Simulation summary

Formula & Symmetry & Case & expt. & Theory & Remark & Result \\
\hline
slab model of the antipolar orthorhombic Pbca ZrO$_2$ (001) surface (free-standing, 6 cation layers) & - & 10.1 × 5.3 × 5.1 Å cell setting, -3% equibiaxial strain, adsorbate-free & - & r2SCAN+rVV10 & not checked against measurements; it may have no barrier to the lower form; only metastable & specific surface energy (mean of both faces, relative to the equally strained crystal) 2.02 J/m2; ΔE vs. unstrained bulk m-phase (P21/c) 637.6 meV per cation; ΔE above the lowest-energy configuration found for the same film 36 meV per cation; magnitude of the vacuum-level offset between the two faces 0.00 eV \\
substrate-free cubic CeO$_2$ film (Fm-3m fluorite phase, (111) orientation, 5 cation layers) & - & biaxial strain ε = +2%, bare surfaces & - & PBEsol on r2SCAN+rVV10 geometries & not checked against measurements & specific surface energy (mean of both faces, relative to the equally strained crystal) 0.93 J/m2; energy relative to the bulk cubic (fluorite, Fm-3m) phase without strain 342.0 meV per cation; energy of the equally strained crystal that it was cut from relative to the bulk cubic (fluorite, Fm-3m) phase without strain 32.9 meV per cation; magnitude of the vacuum-level offset between the two faces 0.00 eV \\
a free-standing (201) film of 8 cation layers cut from antipolar orthorhombic (Pbca) Hf0.5Zr0.5O2 & - & indexed on a 10.0 × 5.2 × 5.1 Å cell, Hf and Zr in alternate planes, with 6 H2O taken up on each face per 75 Å² cell & - & LDA on r2SCAN+rVV10 geometries & the same calculation in r2SCAN+rVV10 missed its lab check & specific surface energy (mean of both faces, relative to the crystal and free H2O at 0 K) -0.44 J/m2; ΔE$_{ads}$ per H$_2$O vs. the bare slab (exothermic if negative) -1.716 eV \\
slab model of the monoclinic HfO$_2$ (101) surface (P21/c, free-standing, 8 cation layers) & - & 3 H$_2$O adsorbed on each surface per 41 Å² cell & - & r2SCAN+rVV10 & this method missed its lab check & specific surface energy (mean of both faces, relative to the crystal and free H2O at 0 K) 0.08 J/m2; ΔE$_{ads}$ per H$_2$O vs. the bare slab (exothermic if negative) -1.739 eV \\
free-standing SnO$_2$ in the rutile structure (P42/mnm, (001) slab, thickness = 10 cation layers) & - & 1 HF adsorbed on each surface per 23 Å² cell & - & r2SCAN+rVV10 & not checked against measurements & specific surface energy (mean of both faces, relative to the crystal and free HF at 0 K) 0.71 J/m2; energy with respect to bulk rutile (P42/mnm) and gas-phase HF at 0 K 198.6 meV per cation; ΔE$_{ads}$ per HF vs. the bare slab (exothermic if negative) -2.307 eV \\
unsupported slab model of β-Ga$_2$O$_3$(010) built from 10 cation layers of the C2/m crystal & - & indexed with a = 12.2 Å, b = 3.0 Å, c = 5.8 Å, 2 × (3 O → 2 N) per face per 69 Å² cell & - & r2SCAN on r2SCAN+rVV10 geometries & not checked against measurements; it may have no barrier to the lower form; only metastable & specific surface energy (mean of both faces, relative to the crystal and free NH3 and H2O at 0 K) 3.19 J/m2; energy relative to the bulk β (C2/m) phase and free NH3 and H2O at 0 K 688.3 meV per cation; reaction energy ΔE of the bare slab with NH$_3$, giving off H$_2$O, per 3 O removed and 2 N incorporated (ΔE < 0 favourable) 3.587 eV; magnitude of the vacuum-level offset between the two faces 0.04 eV \\
Rh & Fm-3m & (13 11 -1) surface, unreconstructed, vicinal to (110) & - & LDA on rescaled PBEsol geometries & not checked against measurements & specific surface energy 3.15 J/m2 \\
free-standing GeO$_2$ in the rutile structure (P42/mnm, (101) slab, thickness = 6 cation layers) & - & 2×1 slab, coverage of 2 HF per 46 Å² on each face & - & r2SCAN+rVV10 & not checked against measurements & specific surface energy (mean of both faces, relative to the crystal and free HF at 0 K) 0.59 J/m2; energy with respect to bulk rutile (P42/mnm) and gas-phase HF at 0 K 141.2 meV per cation; ΔE$_{ads}$ per HF vs. the bare slab (exothermic if negative) -2.137 eV \\
WSi$_2$ (tungsten disilicide) & - & (4 3 $\bar{1}$) surface plane, C11b structure, unreconstructed, vicinal to (110), lowest-energy step termination in PBEsol at midway chemical potentials, least-coordinated atom Si with 5 neighbours, stoichiometric & - & DFT (PBEsol) & not checked against measurements & specific surface energy 2.64 J/m2 \\
Pt (platinum) & Fm$\bar{3}$m, cubic & (243) facet, miscut from (111), without reconstruction & Pt (Fm-3m): mean surface energy 2.28 J/m² (solid at melting point) & LDA on rescaled PBEsol geometries & not checked against measurements & specific surface energy 2.26 J/m2 \\
6-cation-layer free-standing (0001) slab of hexagonal wurtzite ZnO (P63mc) & - & 2 × 2 in-plane supercell, 1 O²⁻ added at the face P points toward and 1 removed at the opposite face, per 36 Å² & - & one-shot HSE06 on r2SCAN+rVV10 orbitals and geometries & not checked against measurements; unsure, as the film's gap is nearly or fully closed in r2SCAN+rVV10 & specific surface energy (mean of both faces) 1.49 J/m2; energy difference ΔE relative to the bulk P63mc wurtzite polymorph 279.4 meV per cation \\
free-standing TiO$_2$ in the rutile structure (P42/mnm, (001) slab, thickness = 10 cation layers) & - & (2×2) cell, peroxide-type oxygen coverage of 3 added O per 84 Å² on each side & - & r2SCAN+rVV10 & not checked against measurements & specific surface energy (mean of both faces, relative to the crystal and free O2 at 0 K) 1.83 J/m2; adsorption energy per O atom as peroxide, relative to the bare film and O$_2$ (negative if favorable) 0.289 eV; magnitude of the vacuum-level offset between the two faces 0.01 eV; shift in bulk-based ionization potential from the bare-slab value (averaged over both surfaces) 1.10 eV \\
TiN (titanium mononitride) & Fm$\bar{3}$m, cubic & (375) facet, unreconstructed, vicinal to Ti-terminated (111), lowest-energy step-edge termination (PBEsol, midway chemical potentials), least-coordinated atom Ti with 3 neighbours, 1 excess N atom per period relative to bulk and terraces & - & DFT (PBEsol) & not checked against measurements & specific surface energy (chemical potentials midway between the pure elements' limits) 3.33 J/m2 \\
Co (cobalt) & P6$_3$/mmc, hexagonal & (0001) facet, without surface reconstruction & Co (Fm-3m): mean surface energy 2.282 J/m² (high temperature, near melting point) & LDA on rescaled PBEsol geometries & not checked against measurements & specific surface energy 2.76 J/m2 \\
freestanding (001)-oriented film of θ-phase Al$_2$O$_3$ (C2/m, 6 cation layers thick) & - & orientation given for a 11.8 × 2.9 × 5.6 Å bulk cell, uncapped film at its equilibrium in-plane lattice constants, areas referred to the as-cut film & - & r2SCAN on r2SCAN+rVV10 geometries & not checked against measurements & specific surface energy (mean of both faces) 2.05 J/m2 \\
free-standing La$_2$O$_3$ (01$\bar{1}$1) thin film of 6 cation layers (hexagonal, P-3m1) & - & 2 Cl for each of 1 O removed from each face per 55 Å² cell, 2×1, Miller indices referred to a 3.9 × 3.9 × 6.1 Å cell & - & r2SCAN on r2SCAN+rVV10 geometries & not checked against measurements & specific surface energy (mean of both faces, relative to the crystal and free HCl and H2O at 0 K) -0.18 J/m2; energy relative to the bulk hexagonal (P-3m1) phase and free HCl and H2O at 0 K -50.2 meV per cation; substitution energy per O replaced with 2 Cl, relative to the clean slab, with HCl as reactant and H$_2$O as by-product (negative if exothermic) -3.169 eV; magnitude of the vacuum-level offset between the two faces 0.00 eV \\
MoSi$_2$ (molybdenum disilicide) & - & (3 3 $\bar{2}$) surface plane, C11b-type, unreconstructed (110) vicinal, second most stable edge termination (PBEsol, chemical potentials at midpoint), lowest-coordinated atom Si (CN = 5), stoichiometric step & - & LDA on rescaled PBEsol geometries & not checked against measurements & specific surface energy 2.69 J/m2 \\